Calculated properties

crystal & space group & functional & remark & E$_{mix}$ (ref. Na$_{4}$TlCl$_{4}$Br and Na$_{4}$TlF$_{4}$Br, both R$\bar{3}$m) [meV/atom] \\
\hline
Na8Tl2Cl3F5Br2 & Pm & BLYP & doubtful: it includes the strain energy of another functional's geometry & 27.11 \\